First-principles data

## Li4Cu2GeSb (P-4m2), biaxial ε_∥ = +1.2%, (100) plane
DFT-PBE results
volume: 14.8 Å^3/atom

## MoCu (R-3m)
SevenNet-0 (machine-learned potential) results
volume: 14.3 Å^3/atom